Simulation summary

- ZrCoRhSi2 in I-4m2, No. 119: r2SCAN Zr-site V_zz -1.50 ×10²¹ V/m², η_Q(Zr) 0.07, abs(C_Q) for Zr 6.38 MHz, highest NQR transition frequency for Zr 1.91 MHz, Co-site V_zz 0.49 ×10²¹ V/m², η_Q(Co) 0.72
- Y2AgSb4 in P-4m2, No. 115: r2SCAN+rVV10 colour parameter L* 71, CIELAB a* (+ red, − green) 4, b* coordinate in CIELAB colour space -2, metric chroma C*_ab 4
- TiGeO4 in Cmmm, No. 65: r2SCAN Ge–O nearest-neighbor distance 1.89 Å, Ti–O nearest-neighbor distance 1.93 Å
- HfFe4Ir in F-43m, No. 216: r2SCAN spontaneous magnetization 1.51 T, Fermi-level spin polarization -45 %